Calculated properties

Crystal	Space group	System	Method	Remark	Result
the reaction CF3C(O)CC(CF)O* → CF3C(O)CCO* + CF* on Rh(100)	-	-	r2SCAN+rVV10//rev-vdW-DF2	the same calculation in rev-vdW-DF2 missed its lab check	barrier height from the adsorbed reactant to the transition state 0.91 eV
sapphire (Al2O3)	-	interstitial tantalum, charge -1, spin 1, about C1 symmetry, nucleus: O with 4 Al at 1.83 to 1.98 Å, 3.28 Å from the atom with the most spin	r2SCAN on HSE06 geometries	this charge is never the stable one; the ground state is unsure; in a test radical the isotropic part was over 25% off the all-electron value	¹⁷O hyperfine coupling (Axx + Ayy + Azz)/3 -11.0 MHz; anisotropic part b of the ¹⁷O hyperfine interaction (A∥ = a_iso + 2b) -1.63 MHz
aqueous [Pb(C2H7NO)(OH)(H2O)]⁺	-	seesaw, singlet, ligand bound by 1 alcohol OH and 1 amine N, protonated at coordinated alcohol O; ligand, in any protonation state: ethanolamine	ωB97M-V/SMD//B3LYP-D4 with 12 explicit outer waters	-	net IAO charge on the outer-sphere waters -0.05 e
attack of H3PO4 on Sn(OH)3-OSn(OH)2CH3 (a cluster representing a tin-oxo resist) that breaks the Sn–O bond in water	-	3 extra explicit H2O, [etchant] = 1 M, incoming ligand coordinates to the metal first	ωB97M-V/C-PCM//B3LYP-D4	this method missed its lab check; rough, as its top isn't a saddle; the metal has fewer neighbors than in many solids, so may react far more easily than its film; the metal may hold too few waters; ωB97M-V's barriers on metals are below measured ones; forms with a further bridge, which can be much lower, were left out	ΔG‡(25 °C, largest rise from reactants or any earlier minimum) 51.1 kJ/mol; log10(k_Eyring/s⁻¹) per bond at 25 °C with 1 mol/L etchant 3.8
wurtzite GaN	P63mc	Be on Ga's site next to F on N's site, charge +1, Cs symmetry, local vibrational mode: the highest of 5	PBEsol at r2SCAN's lattice	-	ν_harm 787 1/cm
Al2O3 on (0001)-oriented Al0.25Ga0.75N	-	O atom (bonded to 2 Al at 1.76 to 1.79 Å and 1 Ga at 2.06 Å; 2.5 Å from the defect's centre; 1.1 Å into the amorphous Al2O3 from the interface at the Ga face (0001) of Al0.25Ga0.75N) at an O vacancy (charge +2; 3.0 Å into the amorphous Al2O3 from the interface at the Ga face (0001) of Al0.25Ga0.75N) in a stack	HSE06 ΔSCF	atoms' shifts narrowly missed their lab check; one small model of the interface; the glass has partly ordered	O 1s BE shift (reference: mean peak position inside the amorphous Al2O3, defect absent) 0.97 eV
aqueous-phase hydrolysis of the Mo-O linkage by H3O⁺ in the MoO2(OH)-OMoO2OH cluster representing MoO3	-	microsolvated by 6 additional H2O, c(etchant) = 1 mol/L, bond hydrolysis	ωB97M-V/SMD//B3LYP-D4	this method missed its lab check; includes the metal's uptake of water; the metal may hold too few waters; forms with a further bridge, which can be much lower, were left out	electronic energy ΔE of the prereaction complex referenced to the free reactants -95.2 kJ/mol; classical barrier height for Mo–O bond rupture relative to separated reactants -48.4 kJ/mol; relative electronic energy of the product complex (separated reactants set to zero) -63.7 kJ/mol
CdTe (F-43m) with As on 3.12% of the Te sites (4.5×10²⁰ cm⁻³)	-	periodic array of neutral dopants, at the undoped r2SCAN+rVV10 lattice, no spin-orbit coupling	TASK on r2SCAN geometries	the same calculation in HSE06 missed its lab check	computed Δ(EC − EV) of the pristine host with the same density p of jellium-compensated holes 0.016 eV; optical bandgap increase of the undoped host with as many holes in a homogeneous neutralizing background 0.257 eV; hole optical mass in the jellium-doped pure host at equal carrier density 0.622 mₑ; unscreened Drude plasma frequency of the pure host with equivalent jellium-compensated hole doping 1.00 eV
amorphous HfO2 surface with 6.7 nm⁻² OH, modified by OH→F replacement at 6.7 nm⁻²	-	recoil ejection of HfF4 from the surface, outward normal recoil on the HfF4 moiety as a whole, bridging ligands shared with neighbours included, surface coordination 2 Hf-O/3 F-Hf, Hf 1.90 Å down from the highest atom, 1.19 nm² surface cell, 0 K	r2SCAN molecular dynamics	not checked against measurements; may be off, as the trajectory didn't conserve energy well; a learned potential made the glass	estimated outward kinetic energy of the ejected HfF4 after a recoil of 11.78 eV 0.03 eV
surface-hydroxylated anatase TiO2(001) (4.7 OH_t/nm²)	-	C atom (in C4H13N2OTi; bonded to 3 H and N; one of 4 alike) of the adsorbed product of the step O-Ti(NMe2)3* + OH → O-Ti(NMe2)2(OH)* + NMe2 (earlier: Ti(NMe2)4 binds at O-H and loses NMe2 as HNMe2), adsorbed at a surface density of 0.78 × 10¹⁴ per cm²	PBEsol ΔSCF on r2SCAN+rVV10 geometries	its lab check passed, but had no case like this; the real surface's full reconstruction is left out; the product may have lower forms	C 1s BE (vs. E_vac of the adsorbate-free surface, one-point calibration to experiment) 290.46 eV
monoclinic ZrO2	P21/c	Hf on Zr's site next to Ta on Zr's site, charge 0, spin 1/2, about C1 symmetry, nucleus: O with 1 Ta at 2.15 Å and 3 Zr at 2.18 to 2.29 Å, 2.15 Å from the atom with the most spin	PBEsol on HSE06 geometries	-	¹⁷O hyperfine coupling (Axx + Ayy + Azz)/3 1.99 MHz; anisotropic part b of the ¹⁷O hyperfine interaction (A∥ = a_iso + 2b) -3.57 MHz; CQ(¹⁷O) -1.13 MHz; integrated spin magnetization in the atom's Voronoi volume 0.040 electrons
wurtzite ZnO	P63mc	Na on Zn's site next to S on O's site, charge 0, spin 1/2, about C3v symmetry, nucleus: S with 3 Zn at 2.28 Å and 1 Na at 2.60 Å, part of the defect and with the most spin	PBEsol on HSE06 geometries	this charge is never the stable one; not a gapped ground state in this method; the isotropic part lacks core polarization	isotropic ³³S hyperfine constant 9.38 MHz; dipolar part T of the ³³S hyperfine tensor (A∥ = A_iso + 2T) 27.5 MHz
the reaction Al(CH3)3* → Al(CH3)2* + CH3* on Al/Ni-terminated NiAl(110) precovered with 1.2 dmap per nm²	-	1.64 nm² cell, dmap: 1-dimethylamino-2-propoxide	optB88-vdW//rev-vdW-DF2	the same calculation in rev-vdW-DF2 missed its lab check on clean surfaces' barriers; counts from the reactant's rearranged layer; the top may be too high, as its layer is in a higher form than the reactant's; the search may have missed a lower arrangement of the layer	transition-state energy relative to the gas-phase reactant -0.57 eV
B3-type AlN with cation-site occupancies of 16.7% Be and 16.7% Ti	-	stress-free, Al32Be8Ti8N48 SQS supercell, one configuration	DFT-r2SCAN	not checked against measurements	a-axis length 4.353 Å
α-cristobalite SiO2(101) with 4.9 Cl per nm²	-	etch step (*O)3SiCl + HF(g) → (*O)2SiClF + *OH (HF breaking the Si-O back bond), 1.63 nm² cell	HSE06-D3(BJ)//r2SCAN+rVV10 with a ωB97M-V cluster correction	not checked against measurements	ΔE_ads prior to reaction (< 0 when bound) -0.21 eV; E_rxn (product minus isolated reactants) 0.61 eV
polar orthorhombic HfO2 (space group Pca2_1) with 3.12% of the cations replaced by Ba and 3.12% by W	-	at zero stress, one Hf30BaWO64 SQS realization, spatially uniform switching, roles of polar and spacer layers exchanged	DFT (LDA)	not checked against measurements	energy of the polarization-reversed state with respect to the starting state, for a fixed dopant arrangement -0.2 meV per formula unit; c-axis spontaneous polarization, half the polarization change on switching 56.0 μC cm⁻²
wurtzite AlN	P63mc, #186	complex formed by an oxygen atom occupying a nitrogen lattice site and a hafnium atom occupying an aluminum lattice site, charge +1, spin 1/2, about C1 symmetry, nucleus: N with 4 Al at 1.88 to 1.90 Å, 3.61 Å from the atom with the most spin	DFT-HSE06	the sign means little, as η is near 1	¹⁴N NQCC -0.22 MHz; EFG asymmetry parameter η 0.90
beta-Ga2O3	-	complex formed by interstitial hydrogen and a lithium atom occupying a gallium lattice site, on Ga bonded to 4 O at 1.84 Å on average, magnetization 2 μB per cell at charge +1 and 1 μB per cell at charge 0	DFT-HSE06	the host also self-traps holes; such energies were too low in their lab check	vertical photoionisation energy for hole release from charge state +1 2.32 eV
substitutional fluorine impurity (F_O) in an amorphous oxide of In and Ga in the atomic ratio 3:1	-	mean over 3 sites with 3 In + 1 Ga around the defect's anion	DFT-HSE06	a learned potential made the glass; not checked against measurements; a lower hop is often missed; one hop doesn't show how mobile it is	minimum hopping barrier Eb of F in charge state +1 1.22 eV
4H-SiC	P63mc	P on Si's site next to S on C's site, 4H polytype, charge +1, Cs symmetry, local vibrational mode: the highest of 3, mostly of atoms other than the defect's P, in a phonon gap	DFT-r2SCAN	its lab check passed, but had no case like this	ν_harm 691 1/cm; harmonic LVM frequency ω with ¹³C instead of ¹²C at one C neighbor 1.80 Å from the defect P atom 671 1/cm
NbN/Al0.86Sc0.14N/NbN stack in short circuit ((0001)-oriented wurtzite film, Nb-terminated (111) electrodes)	-	8 cation layers, ordered alloy whose minority cations form zigzag chains, rocksalt NbN pseudomorphic to the film, single ferroelectric domain, abrupt junctions	r2SCAN+rVV10	not checked against measurements	out-of-plane electric field E_film (negative if opposed to the polarization P) 5.9 MV/cm
the gas-phase dissociative ionization e⁻ + InF3(SMe2) → InF3⁺ + Me2S + 2 e⁻	-	-	CCSD(T)//ωB97X-D3(BJ)	not checked against measurements	thermodynamic energy threshold E_thr at 0 K 14.54 eV
tantalum nitride (Ta2N)	P-31m, #162	beryllium atom occupying a tantalum lattice site, chemical potentials bounded by the elemental phases or spontaneous vacancy formation, competing compounds not considered	optB86b-vdW on r2SCAN geometries	not checked against measurements	defect formation energy of dissolved Be, Ta-rich chemical potentials, bulk Be reference 2.25 eV; defect formation energy of dissolved Be, N-rich chemical potentials, bulk Be reference 0.70 eV
gas-phase reaction MoF6 + CH3CH2OH → Mo(CH3CH2O)F5 + HF	-	-	ωB97X-D3(BJ)	-	length of the reacting Mo–F bond in the first reactant 1.82 Å; Mayer bond order of the reacting Mo-F bond in the first reactant 0.97; Mo Hirshfeld charge (first reactant) 1.15 e; length of the reacting H–O bond in the second reactant 0.96 Å; Mayer bond index for the H-O bond that reacts in the second reactant 0.98
BPSG oxide with atomic ratios B/Si = 3/14 and P/Si = 2/14 (simulation cell Si28B6P4O75)	-	reaction Si-O + CH3OH → Si-OCH3 + H-O of one molecule with one Si-O bond, one bond chosen as representative, 1.62 Å long, coordination 4 O at the attacked Si and 2 Si at the leaving O, angle at that O 143°	r2SCAN+rVV10	not checked against measurements; the glass is a bond-switching model	initial-state energy (molecule next to the bond) referenced to the free gas and the bare glass 0.01 eV
Au(001)/PbTiO3(001)/SrRuO3(001) capacitor, listed top to bottom, with SrO-ended SrRuO3 and tetragonal P4mm PbTiO3, in short circuit	-	17 cation planes thick, ending in TiO2, cubic perovskite SrRuO3 and fcc Au strained to fit the film, abrupt single-domain model, polarized away from the top interface, reached by spontaneous reversal from the opposite polarity, planes counted from the interface that the polarization points away from	r2SCAN+rVV10	not checked against measurements; the top electrode is strained by up to 5.7%	average cation charge from Bader analysis in cation layer 13 2.32 e; average cation charge from Bader analysis in cation layer 14 1.43 e; average cation charge from Bader analysis in cation layer 15 2.31 e; average cation charge from Bader analysis in cation layer 16 1.43 e; average cation charge from Bader analysis in cation layer 17 2.28 e
amorphous mixed oxide of indium, gallium and zinc in the atomic proportions 1:2:1	-	Zn atom (with a share of the trapped electrons; neighbours O at 2.02, 2.06 and 2.14 Å; nearest metal In at 2.59 Å; 3.03 Å from the defect) at an O vacancy holding one H (charge -1; as H on metal; the missing O was bonded to 1 In, 1 Ga and 1 Zn; nearest metals Ga at 1.8 Å, Zn at 2.1 Å, In at 2.6 Å, Zn at 3.0 Å and Ga at 3.2 Å)	DFT-r2SCAN	such values missed their lab check; a learned potential made the glass; it may ionize in a larger cell; metals trap two of the electrons, and in HSE06 such forms are almost never as stable as charge +1	⁶⁷Zn quadrupole coupling C_Q (eQV_zz/h) -15.5 MHz; EFG asymmetry parameter η 0.86
zinc-blende SiGe	-	complex formed by interstitial hydrogen and a tin atom occupying a germanium lattice site, an ordered alloy, charge 0, spin 1/2, about C3v symmetry, nucleus: Ge with 4 Si at 2.40 Å, 4.04 Å from the atom with the most spin, mean of 3 alike	DFT-HSE06	this charge is never the stable one; sensitive to the k-mesh	integrated spin magnetization in the atom's Voronoi volume 0.024 electrons; l = 0 projected spin population in the atom's PAW sphere 0.001 electrons; integrated p spin density inside the atomic PAW sphere 0.014 electrons; integrated d spin density inside the atomic PAW sphere 0.001 electrons
tetragonal TiSrO3	I4/mcm, #140	molybdenum atom occupying a titanium lattice site, charge -1, spin 3/2, about C4h symmetry	DFT-HSE06	some of the distortion may be the host's own	total spin-up minus spin-down population of the Mo atoms 1.87 electrons; total spin-up minus spin-down population of the O atoms 0.37 electrons; total spin-up minus spin-down population of the Sr atoms 0.04 electrons; total spin-up minus spin-down population of the Ti atoms 0.73 electrons
bilayer of GaSe-type Ga2SSe (S-Ga-Ga-Se from the bottom) with its upper layer shifted 5/6 of the cell's long diagonal from AbbA AbbA stacking	-	sites lettered from the bottom, anions in capitals, AbbA BccB is at 1/3	r2SCAN+rVV10	not checked against measurements	stacking energy relative to AbbA BccB 41.11 meV per unit cell; interlayer separation measured between the facing planes of atoms 3.621 Å; potential step (top vacuum minus bottom vacuum) 442.9 mV
(110) face of bare copper	-	ordered monolayer of the phosphonic acid C10H6F17O3P (R-PO(OH)2 → RPO3H* + ½ H2, R = 1H,1H,2H,2H-perfluorodecyl), coverage 2.79 molecules nm⁻², 1 per surface cell	rev-vdW-DF2	not checked against measurements; a thicker slab binds a little more weakly	average reaction energy per adsorbate (uncoated surface and gas as reference, negative = favourable) -2.50 eV; grafting energy per unit area from the vapour onto the ungrafted surface (negative = favourable) -7.0 eV/nm²
amorphous-phase As2Se3	-	one CO molecule, single-cell bottleneck, center-to-nearest-atom distance 2.23 Å in the pristine glass, closest approach 3.00 Å between C and Se	r2SCAN+rVV10	not checked against measurements; a learned potential made the glass; a lower path may be missing	permeation activation energy EP (maximum along the most favorable pathway through the glass, measured from the free gas) 0.86 eV; activation energy for diffusion, from the most stable site to the top of the easiest path through the glass 0.96 eV; ZPVE contribution to the permeation energy barrier 0.03 eV